Computed values

Compound & Case & Functional & Remark & log10 uptake-rate ratio, Ru(0001) over SiO$_{2}$, at 150 °C (lower bound) & Maximum log10 ratio of uptake rates, Ru(0001) over SiO$_{2}$, at 150 °C (upper bound) \\
\hline
clean (0001) surface of ruthenium in comparison with amorphous SiO$_{2}$ bearing 4.1 OH per square nanometer & initial uptake of RuO4 after the inhibitor CF3COOH (100 Pa; a layer with a one-molecule gap in each cell wherever it stays), precursor at 10 Pa & transition-state theory on optB88-vdW//r²SCAN+rVV10 (no better than guessing on published processes) & r2SCAN+rVV10 missed its lab check on sticking probabilities; first steps on ideal surfaces, not a film's selectivity; one patch of a glass that a learned potential made; the limits are for a further step that takes 1 s or no time; the slab has a lower form; this approach missed its lab check on selectivity & -2.3 & 9.8 \\